{"formula": "bare Cu(111)", "case": "MoO2Cl2 adsorbed on a full inhibitor layer of acetic acid (bound by AcOH → C2H3O2* + ½ H2; 6.7 per nm²), less one molecule per cell,, 1.48 nm² cell", "xc": "transition-state theory on optB88-vdW//r2SCAN+rVV10", "remark": "not checked against measurements; it binds more strongly between the inhibitors; rates may be too high at low temperature; with estimated vibrations", "Arrhenius activation energy of molecular desorption (400 °C) [eV]": 0.55, "log10 of the rate constant of molecular desorption in s⁻¹ (250 °C)": 11.1, "log10 of the rate constant of molecular desorption in s⁻¹ (400 °C)": 12.3, "log10 of the rate constant of molecular desorption in s⁻¹ (550 °C)": 13.0}
{"formula": "adsorbed WF6 on a fluorinated wz-ZnO (10-10) surface carrying 11.9 F atoms per nm²", "case": "coverage 0.75 per nm², intact", "xc": "rev-vdW-DF2//r2SCAN+rVV10", "remark": "not checked against measurements; the surface is metastable, as it has a lower form; at best metastable, as a reacted form is lower in r2SCAN+rVV10; a bond of the surface opens", "adsorption energy (negative if bound) [eV]": -0.08}
{"formula": "a 4-atom In cluster on α-cristobalite SiO2(101) with 4.9 F per nm²", "case": "unreacted with the surface", "xc": "r2SCAN+rVV10", "remark": "this method missed its lab check", "energy of the heaped or upright form less the flat-lying form [eV]": 0.09}
{"formula": "amorphous Al2O3 with 7.2 OH per 100 Å² of surface", "case": "reaction Mo(CO)6 → Mo(CO)5* + CO at a full inhibitor layer of hexafluoroacetylacetone (enol) (bound by Hhfac + OH* → C5HO2F6* + H2O; 2.7 per nm²), less one molecule per cell,, 1.11 nm² cell", "xc": "r2SCAN+rVV10", "remark": "not checked against measurements; an unconfirmed saddle; one patch of a glass that a learned potential made; the slab has a lower form", "transition-state energy (relative to the separated reactants) [eV]": 1.33, "activation barrier (from the adsorbed state) [eV]": 1.94}
{"formula": "InGaZnO4", "sg": "P2/m", "case": "Mg on Zn's site next to interstitial O, Ga and Zn ordered in rows, charge +1, spin 1/2, about Cs symmetry, nucleus: In with 6 O at 2.08 to 2.24 Å, 2.23 Å from the atom with the most spin, mean of 2 alike", "xc": "hybrid DFT (HSE06)", "remark": "the isotropic part lacks core polarization", "principal ¹¹⁵In hyperfine value (smallest in size) [MHz]": -25.0, "principal ¹¹⁵In hyperfine value (middle in size) [MHz]": -25.3, "principal ¹¹⁵In hyperfine value (largest in size) [MHz]": -27.4}
{"formula": "rutile titanium dioxide", "case": "point defect Ag(Ti), net spin 1 μB at charge -2 and 0 μB at charge -3", "xc": "HISS", "remark": "depends on the cell's size; such values missed their lab check", "relaxation energy (charge -2, from the geometry of charge -3) [eV]": 0.92, "Huang Rhys factor (charge -2, from the geometry of charge -3)": 17, "effective phonon energy (charge -2, along the -2/-3 configuration coordinate) [meV]": 47, "relaxation energy (charge -3, from the geometry of charge -2) [eV]": 0.96, "Huang Rhys factor (charge -3, from the geometry of charge -2)": 19, "effective phonon energy (charge -3, along the -2/-3 configuration coordinate) [meV]": 43}
{"formula": "bixbyite scandium oxide", "case": "point defect C(i), with the pure elements as reservoirs", "xc": "r2SCAN with HSE06 band edges", "remark": "a lower state may be missing; not checked against measurements", "formation energy with Fermi level in mid gap [eV]": 4.87, "most stable charge with Fermi level in mid gap [e]": 2}
{"formula": "gas-phase reaction [Ag(iPr-amd)]2 → 2 Ag(iPr-amd)", "case": "iPr-amd: N,N'-diisopropylacetamidinato", "xc": "r2SCAN-D4//PBE0-D3(BJ)", "remark": "not checked against measurements", "dissociation enthalpy at 298 K [kJ/mol]": 333.8}